Calculated properties

ZB AlN containing 12.5% strontium and 12.5% titanium (cation basis) (fully relaxed, single Al₃₆Sr₆Ti₆N₄₈ SQS) was studied in PBEsol (remark: not checked against measurements), where its ΔE relative to wurtzite equals 57.9 meV per formula unit.

Within RPBE-D3//r2SCAN+rVV10, Pt(MeCp)Me3 adsorbed on hydroxylated wurtzite ZnO(0001), with 5.6 bridging OH per nm² (molecularly adsorbed at 0.92 per nm²) (remark: not checked against measurements; partly dissociated, with a bond stretched by over 18%; the slab has an unscreened polarization field; a bond of the surface opens) is found to have an adsorption energy, negative when adsorption is favourable of -1.81 eV.

Within r2SCAN ΔSCF on r2SCAN+rVV10 geometries, a surface O atom (bonded to H and Hf, and to Zn of the adsorbate; donating an H bond to O; 0.1 Å below the adsorbate-free surface's top heavy atom) beside the adsorbed product of the step O-H* + ZnEt2 → O-ZnEt* + C2H6 on am-HfO₂ with a surface OH concentration of 6.7 per nm² (surface concentration Γ = 0.84 nm⁻²) (remark: its lab check passed, but had no case like this; one small patch, and a learned potential made the glass; the product may have lower forms) is found to have an O 1s BE (vs. E_vac of the adsorbate-free surface, one-point calibration to experiment) of 535.70 eV, an O 1s chemical shift referenced to the substrate's own O 1s line of 1.35 eV, an O 1s core-level shift excluding final-state screening, relative to the same line of the substrate of 0.36 eV and a relaxation contribution to the O 1s chemical shift with respect to the substrate peak of 0.99 eV.

a supported Fe_4 cluster on bare RuO₂(110) (before reaction with the surface) was studied in RPBE (remark: the same calculation in r2SCAN+rVV10 missed its lab check; the slab's magnetism may be an artefact), where its flat-lying to heaped or upright conversion energy equals 0.55 eV.

Within r2SCAN, a Si vacancy near the interface of Si3N4 on Si(111) (4.6 Å into the Si from interface 1, at a site bonded to 4 Si) (remark: one site in one model; a nearby site is lower; a lower state of another sort isn't counted; the same calculation in HSE06 missed its lab check) is found to have a U_eff = E(q+1) + E(q−1) − 2E(q) at q = +1 of 0.34 eV and a U_eff = E(q+1) + E(q−1) − 2E(q) at q = 0 of 0.72 eV.

Within r2SCAN+rVV10 on rev-vdW-DF2 geometries, an ordered monolayer of the carboxylic acid C9H18O2 (R-COOH → RCOO* + H*, R = octyl, H* on a surface anion) on clean MgO(100) (molecular coverage 4.55 nm⁻², 2 per periodic cell) (remark: not checked against measurements) is found to have an energy of reaction per attached molecule starting from the unfunctionalised substrate and the gas (negative if downhill) of -2.25 eV.

Within PBEsol on r2SCAN+rVV10 geometries, an MFM capacitor at V = 0 (film: Pca21 Hf₀.₅Zr₀.₅O₂ (001), both electrodes: TiN (111) with N termination) (cation-ordered monodomain film of 10 cation layers, rocksalt TiN electrodes strained to the film lattice, sharp interfaces, P relative to cubic fluorite) (remark: not checked against measurements; an electrode reconstructed) is found to have an Ez in the film (+z along the out-of-plane polarization) of 6.9 MV/cm.

Within a mean-field microkinetic model on r2SCAN+rVV10//rev-vdW-DF2 (worse than guessing on published processes), an AB-type thermal ALD process for Ir on Ir(211) (A = Ir(C₂H₄)₂(acac), B = H₂) (doses: 10 Pa for 2 s then 100 Pa for 10 s, with 5 s purges, acac: acetylacetonate) (remark: this model missed its lab check; every site acts as a step edge in the model; the model has no sink for the precursor's carbon, so any that stays limits growth; no growth of Ir, with solid C favoured; that may be false, as this functional puts deposition too far uphill; not yet steady) is found to have a net number of Ir atoms deposited per unit area per cycle at 100 °C of 0.053 atoms/nm².